DFT results

| Crystal | Symmetry | Method | Calculated band gap [eV] |
|---|---|---|---|
| monoclinic As3 P1 Si2 Zn2 | C2, No. 5 | DD-RSH-CAM with spin-orbit coupling | 1.75 |
| triclinic Ge1 Os1 S4 Sn2 | P1, No. 1 | DFT (r2SCAN) | 1.30 |
| rhombohedral Cs2 Hf1 Pt3 Te6 | R-3m, No. 166 | hybrid DFT (HSE06) | 1.34 |
| BSe | P63/mmc | HSE06+D3 | 2.13 |
| monoclinic Ag1 Cu3 P8 | P2<sub>1</sub>, No. 4 | DFT (r2SCAN) | 0.96 |
| tetragonal Cu2 Pd1 Te1 | I4/mmm, No. 139 | DFT (r2SCAN) | 0.00 |
| rhombohedral Ga1 In7 Se8 | R3m, No. 160 | DFT (r2SCAN) | 0.95 |
| tetragonal Ag2 Ba1 O2 | I4<sub>1</sub>/amd, No. 141 | DFT (r2SCAN) | 2.17 |
| monoclinic Bi1 O16 Sb7 Zn4 | Pm, No. 6 | hybrid DFT (HSE06) | 3.45 |
| rhombohedral Ca1 Hg3 O12 Ti4 | R3, No. 146 | r²SCANh | 3.19 |
| hexagonal Bi1 Ca4 O3 | P6<sub>3</sub>/mmc, No. 194 | rev-vdW-DF2 | 0.00 |
| tetragonal Be2 La2 O7 Si1 | P-42<sub>1</sub>m, No. 113 | hybrid DFT (HSE06) | 6.61 |
| orthorhombic Cu1 Ge2 N3 | Cmc2<sub>1</sub>, No. 36 | r²SCANh | 1.21 |
| rhombohedral Ag3 Cd3 Ga11 Te20 | R3, No. 146 | hybrid DFT (HSE06) | 1.66 |
| AlSi2C2N | P3m1 | hybrid DFT (HSE06) | 1.78 |
| hexagonal Ge1 Li1 Zn1 | P-6m2, No. 187 | DFT (r2SCAN) | 0.00 |